Compound & Symmetry & System & Functional & Remark & Result \\
\hline
an N dangling bond (backed by two Si) near the interface of SiO2 on Si3N4 & - & 0.4 Å into the amorphous Si3N4 from interface 1 & hybrid DFT (HSE06) & one site in one model; shallow levels aren't counted & stable charge state q at E$_F$ = E$_V$ (amorphous Si$_3$N$_4$) 0.00 e; thermodynamically stable charge state for E$_F$ at the a-Si$_3$N$_4$ CBM -1 e \\
tetragonal dimolybdenum nitride & I4$_1$/amd & W on the Mo site & DFT (r2SCAN) & not checked against measurements; the host's order may not be its lowest; the perfect host can distort, which makes this less sure; may not be converged with the cell's size & dissolution energy of W with elemental bulk W and Mo as reference states -0.14 eV \\
clean Si$_{0.5}$Ge$_{0.5}$(001)-(2×1) surface, pseudomorphically strained to Si (−2.0% strain) & - & reaction PH3(g) → PH2* + H* (dissociative adsorption) at the two atoms of one dimer (bare Ge and bare Ge), A = 2.36 nm² per surface cell & rev-vdW-DF2//r²SCAN+rVV10 & not checked against measurements; one random arrangement of the alloy; the adsorbed state is at another site & ΔE$_{ads}$ before reaction (negative if bound) -1.15 eV \\
4H-silicon carbide & P6$_3$mc & complex formed by Cl on the C site and an interstitial O atom, 4H polytype, charge 0, spin 1/2, on the quasi-cubic site of C, about Cs symmetry, nucleus: Si with 4 C at 1.87 to 1.90 Å and 1 Si at 2.59 Å, 2.59 Å from the atom with the most spin, mean of 2 alike & hybrid DFT (HSE06) & rough, as it's sensitive to the k-mesh; the isotropic part lacks core polarization & ²⁹Si A-tensor principal component of least magnitude -18.6 MHz; intermediate-magnitude principal value of the ²⁹Si hyperfine tensor -19.0 MHz; ²⁹Si A-tensor eigenvalue of greatest magnitude -23.7 MHz \\
Mo6 cluster adsorbed on monolayer WS$_2$ & - & unreacted adsorbed state & rev-vdW-DF2 & the same calculation in r2SCAN+rVV10 missed its lab check & energy of the heaped or upright form less the flat-lying form -2.36 eV \\
α-quartz silica & P3$_2$21 & complex formed by Ge on the Si site and the O self-interstitial, charge +2, C1 symmetry, local vibrational mode: the only one, mainly a stretch of O-O & HSE06 at r²SCAN's lattice & its lab check passed, but had no case like this & mode frequency (harmonic) 1646 cm-1 \\
isolated HfO$_2$(101) slab of 5 cation layers cleaved from the bulk polar orthorhombic Pmn21 phase & - & orientation given for a 3.4 × 5.1 × 3.8 Å bulk cell, uncapped, face labels follow the film's initial, as-cut polarization & r²SCAN+rVV10 & not checked against measurements; the film left that phase as it relaxed, and what it became depends on the search & half the slab's total excess 2D stress along the 5.09 Å lattice vector (tensile positive) 2.15 N/m; excess in-plane normal force per unit width per face perpendicular to the 5.09 Å cell edge (positive in tension) 2.84 N/m; magnitude of the shear component of the excess stress per face along the 5.09 Å axis 0.71 N/m \\
polar o-HfO$_2$ with 12.5% of the cations replaced by Te & - & zero stress, single Hf$_{28}$Te$_4$O$_{64}$ SQS cell, homogeneous polarization switching with polar and spacer layers interchanged & r²SCAN+rVV10 & - & volume per cation site (TS) 36.90 Å³; theoretical bandgap (at the transition state) 3.63 eV \\
third transition state in the aqueous cleavage of the Si-Si bond of Si(OH)-Si at a corner of a ten-atom cage cut from silicon and capped with H, as on a (111) face (a cluster model of silicon) by HF & - & 3 further explicit waters, etchant at 1 mol/L, associative path; at this point: 2 H transfers & ωB97M-V/SMD//B3LYP-D4 & - & IAO net charge q(Si) of the central atom 1.15 e; q$_{IAO}$(leaving Si) -0.15 e \\
thermal ALD cycle TaF$_5$ → purge → Al(CH$_3$)$_3$ → purge → H$_2$ → purge for Al$_3$Ta on the Al-terminated (110) surface of Al$_3$Ta & - & doses: 10 Pa for 2 s then 100 Pa for 10 s then 100 Pa for 10 s, with 5 s purges & a mean-field microkinetic model on r²SCAN+rVV10//rev-vdW-DF2 (worse than guessing on published processes) & this model missed its lab check; saturation is unsure, as dense layers rebuild the surface; no growth of Al3Ta, with solid C favoured; that may be false, as this functional puts deposition too far uphill; the co-reactant alone keeps depositing its own metal; a gap in growth may be false, as a full layer can jam in the model; the cycles swing, perhaps falsely, and their mean is taken & net number of Al atoms deposited per unit area per cycle at 400 °C 0.77 atoms/nm²; net number of Ta atoms deposited per unit area per cycle at 400 °C 0.11 atoms/nm² \\
elementary step SiBr$_4$* + * → SiBr$_3$* + Br* on tetragonal WSi$_2$(112) with Si termination & - & - & optB88-vdW//rev-vdW-DF2 & not checked against measurements & energy of reaction with all species adsorbed separately -1.69 eV \\
H-elimination step cyclo[CH(SiH$_2$)CHCHCHCH]* → cyclo[CH(SiH)CHCHCHCH]* + H* on a NiSi(111) slab with Ni/Si termination & - & - & harmonic transition-state theory on RPBE//rev-vdW-DF2 & the surface itself rearranges; a lower path, on which other bonds change too, may exist & log10 k$_{fwd}$ (s⁻¹) at 200 °C 7.8; log10 k$_{fwd}$ (s⁻¹) at 300 °C 8.7; log10 k$_{fwd}$ (s⁻¹) at 400 °C 9.4; 300 °C reverse rate constant per site at unit coverages, log10(k/s⁻¹) 5.9 \\
bare α-Al$_2$O$_3$(0001) slab & - & band of the umbrella of CH3 bonded to Si (3 modes per cell) at the reacting site after the step SiMe3(NMe2) → SiMe3* + NMe2*, in-plane cell area of 1.4 nm² & r²SCAN+rVV10 & not checked against measurements; the product may have lower forms & IR intensity per cell with the field normal to the surface 19 km/mol \\
an isolated pair of neutral Y and Nb atoms & - & lowest electronic state found, head-on collision, by centre-of-mass energy & scalar-relativistic CCSD(T) & not checked against measurements; less sure, as one determinant describes the pair poorly & classical turning point at 1 eV 1.851 Å; classical turning point at 3 eV 1.765 Å; classical turning point at 10 eV 1.609 Å \\
zero-bias MIM junction of FE HfO$_2$(001) (Pca2_1) with W(110) on both sides & - & 8 cation layers in the film, W (bcc, Im-3m) strained to the film's in-plane lattice, sharp-interface monodomain model, P defined with respect to cubic fluorite & PBEsol on r²SCAN+rVV10 geometries & not checked against measurements & E$_⊥$ in the film (normal to the film plane, negative if opposing P) 1.4 MV/cm \\
a-In-Zn-O (cation ratio In:Zn = 1:3) & - & Zn atom (bonded to 4 O; 3.60 Å from the defect) at an O vacancy (charge +2; the missing O was bonded to 1 In and 3 Zn; nearest metals Zn at 1.7 Å, In at 2.0 Å, Zn at 2.6 Å, Zn at 3.1 Å and Zn at 3.2 Å) & DFT (r2SCAN) & not checked against measurements; a learned potential made the glass; without the cell's charged background, about 0.2 eV higher per unit of positive charge; with the core hole its sign may differ & initial-state contribution to the Zn 1s binding energy shift from the average over Zn atoms in the defect-free film 0.34 eV; Zn 1s binding energy shift in the initial-state approximation, relative to the same atom without the defect 0.05 eV \\
wurtzite gallium nitride & P6$_3$mc & As on the N site, charge +1, spin 1/2, about C1 symmetry, nucleus: As with 4 Ga at 2.28 to 2.36 Å, part of the defect and with the most spin & PBEsol on HSE06 geometries & - & ⁷⁵As NQCC 159 MHz; Voronoi atomic spin population ρ 0.272 electrons \\
dissociative electron attachment to gas-phase GeF$_2$Cl yielding GeF$_2$⁻ + Cl & - & - & ωB97M-V//ωB97X-D3(BJ) & not checked against measurements & thermodynamic threshold (T = 0 K) 0.85 eV \\
polar orthorhombic (Pca21) HfO2 with Ti on 6.25% of the cation sites & - & clamped to the polar phase's (001) plane at -1% biaxial strain, in its own lowest orientation, one quasi-random Hf30Ti2O64 cell & r²SCAN+rVV10 & - & Bader charge of Ti (average) 2.36 e; Bader charge of Hf (average) 2.73 e; Bader charge of O (average) -1.35 e \\
bare Mo(110) & - & ordered monolayer of the alkyne C6H10 (R-C≡CH → RCC* + ½ H2, R = butyl), 4.09 molecules per nm², 2 per cell & rev-vdW-DF2 & - & number of gauche dihedrals in the tail chains 0 per cell; average number of bonds formed with the substrate 6 per molecule; average C–Mo bond length (molecule–surface) 2.22 Å \\
Hf(NEtMe)4 adsorbed on Ru(0001), with a full layer of H in fcc hollows & - & coverage 0.63 per nm², intact & r²SCAN+rVV10 & at best metastable, as a reacted form is lower in r2SCAN+rVV10 & surface deformation energy 0.01 eV; molecular deformation energy on adsorption 0.17 eV; interaction energy of the strained adsorbate and surface in the distortion/interaction analysis -1.33 eV; nonlocal dispersion contribution to the adsorption energy -0.99 eV \\
underdense amorphous InGaZnO$_4$ of density 4.75 g/cm³ & - & Zn atom (bonded to 4 O at 1.89 to 2.08 Å), sample 7, generated by quenching, no defect introduced & DFT (r2SCAN) & such values missed their lab check; a learned potential made the glass & nuclear quadrupole coupling constant C_Q of ⁶⁷Zn 23.9 MHz; EFG asymmetry parameter η 0.70 \\
the gas-phase ligand exchange Ir(acac)(CO)2 + SiH3N(CH3)2 → Ir(N(CH3)2)(CO)2 + SiH3OC(CH3)(CHC(CH3)(O)) & - & acac: acetylacetonate & PBE0-D3(BJ)//ωB97X-D3(BJ) & not checked against measurements; a far lower saddle may exist & relative enthalpy ΔH of the singlet TS in step 2 of 2 at 298 K (separated reactants as zero) 77.0 kJ mol⁻¹ \\
Ir(111) with a quarter monolayer of O adsorbed at fcc hollows in a (2×2) pattern & - & O atom (bonded to C) of intact adsorbed CO, at a coverage of 0.98/nm² & r²SCAN+rVV10 & - & bonded O–C distance 1.14 Å; height above the topmost non-hydrogen atom of the adsorbate-free surface 1.9 Å \\
a-Ga-Zn-O (cation ratio Ga:Zn = 5:1) & - & nearest metal to an H on metal at interstitial H (charge -1) & DFT (r2SCAN) & such values missed their lab check; a learned potential made the glass; some sites include a lasting rearrangement of the glass; most sites probably have a lower form & mean absolute ⁷¹Ga quadrupolar coupling constant C_Q over 7 sites where that atom is Ga 22.5 MHz; ⁷¹Ga QCC magnitude (C_Q), min. of 7 sites where the metal is Ga 10.2 MHz; greatest absolute value of e²qQ/h (C_Q) for ⁷¹Ga among 7 such sites occupied by gallium 35.5 MHz; 1σ width of the distribution of ⁷¹Ga quadrupolar coupling magnitudes C_Q over 7 sites where that atom is gallium 9.3 MHz; size of the quadrupole coupling C_Q of ⁷¹Ga (mean over the 3 sites where it's bonded to 3 O and 1 H) 18.3 MHz; size of the quadrupole coupling C_Q of ⁷¹Ga (mean over the 3 sites where it's bonded to 4 O and 1 H) 24.3 MHz \\
P42/nmc tetragonal Hf$_{0.5}$Zr$_{0.5}$O$_2$ containing 6.25% titanium on the metal sites & - & on a (111) polar-phase template at -3% epitaxial strain, in its own energetically favored orientation, one Hf$_{15}$Zr$_{15}$Ti$_2$O$_{64}$ quasirandom configuration & DFT (r2SCAN) & the same calculation in r2SCAN+rVV10 missed its lab check; the tetragonal cell is distorted, and is tetragonal only on average & energy referenced to the polar Pca21 film -32.5 meV per formula unit \\
the gas-phase dissociative electron attachment e⁻ + Ni(CO)(PF3) → Ni(PF3)⁻ + CO & - & - & PBE0-D3(BJ)//ωB97X-D3(BJ) & not checked against measurements & thermodynamic threshold (T = 0 K) 1.12 eV \\
zircon-type hafnium silicate & - & Si vacancy, μ$_{tot}$(q = 0) = 2 μB, μ$_{tot}$(q = -1) = 1 μB & DFT (r2SCAN) & the same atoms are lower as another defect; such values missed their lab check & reorganisation energy λ for q = 0, starting at the q = -1 equilibrium geometry 1.11 eV; mean number of phonons emitted (Huang–Rhys factor) on relaxing in charge state 0 from the charge -1 geometry 31; effective phonon energy ħΩ in charge state 0, along the 0/-1 configuration coordinate 29 meV; reorganisation energy λ for q = -1, starting at the q = 0 equilibrium geometry 1.52 eV; mean number of phonons emitted (Huang–Rhys factor) on relaxing in charge state -1 from the charge 0 geometry 43; effective phonon energy ħΩ in charge state -1, along the 0/-1 configuration coordinate 30 meV \\
Ge dangling bond with mixed back-bonding (two O, one Ge) near GeO$_2$-covered Ge(001), model 2 & - & 1.1 Å into the amorphous GeO2 from interface 1, total charge 0, reaction: Ge• + H2O → Ge-OH + H & LC-ωPBE & one path at one site in one model; the released atom ends up bonded, not free; an end point may not be fully relaxed; may include a change elsewhere in the stack; more than one step, with one saddle converged; the path dips below its start; not checked against measurements & E$_a$,fwd 1.20 eV \\
CH2CNC_ads on cobalt (0001) & - & - & rev-vdW-DF2 & - & closest C(ads)–Co(surf) contact 1.86 Å; closest N(ads)–Co(surf) contact 2.10 Å; longest C-N bond length in the adsorbate 1.41 Å; d(C–C) in the adsorbate 1.43 Å; longest C-H bond length in the adsorbate 1.10 Å \\
bare W(110) & - & reaction HfCl4 → HfCl3* + Cl* at a full inhibitor layer of butylphosphonic acid (bound by BuPO3H2 → PC4H10O3* + ½ H2; 5.4 per nm²), 1.48 nm² cell, gas at 10 Pa & transition-state theory on rev-vdW-DF2//r²SCAN+rVV10 & not checked against measurements; from a constrained structure, not a true saddle; the inhibitors move aside, over an unknown barrier; the top may be a constrained point on the way into the layer; with estimated vibrations & Arrhenius activation energy of the reaction from the adsorbed state at 250 °C 1.98 eV; log10 of the first-order rate constant for reaction of the adsorbed species, in s⁻¹, at 250 °C -7.0; log10 of the forward turnover frequency in s⁻¹ at 250 °C, neglecting the reverse reaction -16.6 \\
V_O near the a-Al$_2$O$_3$/a-InGa$_3$Zn$_2$O$_8$ interface & - & a-InGa$_3$Zn$_2$O$_8$ side, 2.4 Å from interface 1, local coordination 2 Ga + 2 Zn & hybrid DFT (HSE06) & one site in one model; this method missed its lab check & 69Ga isotropic hyperfine interaction at the main spin-bearing atom, charge state +1 2352.4 MHz \\